DFT results

Compound; System; Method; Remark; Surface energy (mean of both faces, relative to the equally strained crystal) [J/m²]; Energy relative to the bulk monoclinic (P21/c) phase without strain [meV per cation]; Energy of the equally strained crystal that it was cut from relative to the bulk monoclinic (P21/c) phase without strain [meV per cation]; Magnitude of the difference between its faces' vacuum levels [eV]
a free-standing (100) film of 6 cation layers cut from monoclinic (P21/c) ZrO2; at +1.5% biaxial strain, bare; r2SCAN+rVV10; not checked against measurements; 1.89; 579.5; 18.1; 0.00